Task: estimate the DFT (LDA) result for the (100) surface of MgNiSi (P4/nmm) (3.8 Å film).
Answer: density of states within about 0.2 eV of the Fermi energy 0.636 states/eV per atom

Q: What does vdW-DF-C09 give for MgPd3P(010) (#11) (7.8 Å film)?
A: The density of states within about 0.2 eV of the Fermi energy is 0.520 states/eV per atom.

Task: estimate the DFT-PBEsol result for Sc4C2SbTe(11-20) (#187) (5.2 Å film).
Answer: density of states within about 0.2 eV of the Fermi energy 0.570 states/eV per atom

Task: estimate the DFT-PBEsol result for La2Ni2Ga(100) (#65) (7.9 Å film).
Answer: density of states within about 0.2 eV of the Fermi energy 0.886 states/eV per atom

Q: What does DFT-PBEsol give for Y5SnS4 (#87)?
A: The density of states within about 0.2 eV of the Fermi energy is 0.388 states/eV per atom, the Hill-averaged shear modulus GH is 49.73 GPa, the isotropic Young's modulus in the Voigt–Reuss–Hill (VRH) scheme is 125.5 GPa, the elastic constant C11 is 194.5 GPa, the elastic constant C12 is 49.27 GPa and the elastic constant C13 is 21.79 GPa.

Q: What does r2SCAN+D3(BJ)-ATM give for Ta4Rh (#87)?
A: The density of states within about 0.2 eV of the Fermi energy is 0.632 states/eV per atom.

Q: What does DFT (LDA) give for TiNi2Cu(001) (#59) (8.7 Å film)?
A: The density of states within about 0.2 eV of the Fermi energy is 0.685 states/eV per atom.

Task: estimate the DFT (r2SCAN) result for ZrRuNiIn(110) (#216) (6.7 Å film).
Answer: density of states within about 0.2 eV of the Fermi energy 0.755 states/eV per atom

Task: estimate the vdW-DF result for the (0001) surface of Sr3MnN3 (P63/m) (13.0 Å film).
Answer: density of states within about 0.2 eV of the Fermi energy 0.412 states/eV per atom, electron spin polarization in an energy window around EF 75.45 % and max. atomic spin moment ms 1.201 μ_B

Q: What does hybrid DFT (HSE06) give for V2W7(10-10) (#164) (7.6 Å film)?
A: The density of states within about 0.2 eV of the Fermi energy is 0.529 states/eV per atom.

Q: What does GAM give for Mg7In2(10-11) (#162) (8.1 Å film)?
A: The density of states within about 0.2 eV of the Fermi energy is 0.451 states/eV per atom.

Task: estimate the hybrid DFT (HSE06) result for a (001)-oriented slab of MoCoGe (about 14 Å thick (on the ordered crystal's own axes)).
Answer: density of states within about 0.2 eV of the Fermi energy 0.558 states/eV per atom

Task: estimate the optB86b-vdW result for the (101) surface of Ir3Ga2Al (P4/mmm) (8.6 Å film).
Answer: density of states within about 0.2 eV of the Fermi energy 0.361 states/eV per atom

Q: What does DFT (r2SCAN) give for a (101)-oriented slab of Y3Rh2Sn (about 10 Å thick (on the ordered crystal's own axes), with Pt for the outermost Rh)?
A: The density of states within about 0.2 eV of the Fermi energy is 0.632 states/eV per atom.

Task: estimate the DFT (r2SCAN) result for AgAl6(001) (#139) (13.7 Å film).
Answer: density of states within about 0.2 eV of the Fermi energy 0.390 states/eV per atom

Q: What does DFT (LDA) give for Ir2Rh (Immm)?
A: The density of states within about 0.2 eV of the Fermi energy is 0.991 states/eV per atom and the mean Fermi velocity ⟨vF⟩ is 5.552 10⁵ m/s.

Q: What does DFT (r2SCAN) give for a (100)-oriented slab of SrPd2P4 (about 10 Å thick (on the ordered crystal's own axes), with As for the outermost P)?
A: The density of states within about 0.2 eV of the Fermi energy is 0.155 states/eV per atom.

Task: estimate the SOGGA result for FeCo2Pt3Ni2(110) (#99) (9.4 Å film).
Answer: density of states within about 0.2 eV of the Fermi energy 1.305 states/eV per atom, electron spin polarization in an energy window around EF -62.40 % and max. atomic spin moment ms 3.016 μ_B

Task: estimate the optB88-vdW result for TaRh4Al5 (#123).
Answer: density of states within about 0.2 eV of the Fermi energy 0.308 states/eV per atom

Task: estimate the HSEsol result for Zr2NbSi2 (#127).
Answer: density of states within about 0.2 eV of the Fermi energy 0.323 states/eV per atom

Q: What does DFT (LDA) give for CaLa2Zn (#71)?
A: The density of states within about 0.2 eV of the Fermi energy is 0.972 states/eV per atom and the mean Fermi velocity ⟨vF⟩ is 3.229 10⁵ m/s.

Task: estimate the v2-sregTM result for a two-dimensional crystal of MoVSe2Te2 (#6) (2 layers).
Answer: density of states within about 0.2 eV of the Fermi energy 0.464 states/eV per atom, electron spin polarization in an energy window around EF -38.52 % and max. atomic spin moment ms 0.799 μ_B

Task: estimate the WC result for a (110) film of TiRhAs (about 8 Å thick (on the ordered crystal's own axes), with Bi for the outermost As).
Answer: density of states within about 0.2 eV of the Fermi energy 0.484 states/eV per atom

Q: What does DFT-PBEsol give for Pd8AuZn2(001) (#12) (11.8 Å film)?
A: The density of states within about 0.2 eV of the Fermi energy is 0.890 states/eV per atom.